DFT results

r²SCAN run on InGaZnO₄ (amorphous, quench rate = 3 K/ps), O atom (neighbours Zn at 2.08 Å (which has 4 O), Ga at 2.13 Å (4 O), In at 2.16 Å (6 O), In at 2.17 Å (5 O); 2.52 Å from the defect) at interstitial H (charge -1; as H on metal; nearest metals Ga at 1.6 Å, Zn at 1.8 Å, Zn at 2.5 Å, Ga at 2.6 Å and Zn at 2.7 Å) (remark: not checked against measurements; a learned potential made the glass; usually not the lowest form at this charge; without the cell's charged background, about 0.2 eV higher per unit of positive charge; with the core hole its sign may differ) finished: O 1s BE shift (initial state only) vs. mean O BE of the defect-free film = -0.35 eV, initial-state chemical shift of the O 1s XPS binding energy from the same atom's defect-free value = -0.42 eV